Simulation summary

crystal	symmetry	case	theory	remark	mean electron effective mass [electron masses]	observed
Rb$_{2}$CaHgF$_{6}$	Fm-3m, no. 225	-	HSE06	-	0.65	-
Mg$_{2}$HfTiN$_{4}$	P1, no. 1	-	r2SCAN	doubtful: the cells may differ in a second way, such as a distortion that only some of them made, so their differences needn't come from the stated change	0.48	-
CH$_{4}$N$_{2}$Se	P-42$_{1}$m, no. 113	-	HSE06+D3	-	1.71	-
C38H40Cl6N6O2S2	P-1	at 0.5 GPa	r2SCAN+D3(BJ)	doubtful	0.98	-
γ-GaSe	R3m, no. 160	-	r2SCAN+D3(BJ)	-	0.14	GaSe (phase not stated): electron mass = 0.17 m_e (in the basal plane, direct-gap conduction band minimum)
Ca$_{3}$Nb$_{2}$O$_{8}$	R-3m, no. 166	-	TASK	doubtful	1.86	-
NaZrPO$_{5}$	C2/c, no. 15	+2.4% isotropic strain within the (001) plane	r2SCAN	doubtful	1.55	-
LuHI$_{2}$	P6$_{3}$/mmc, no. 194	-	rev-vdW-DF2+SOC	-	0.60	-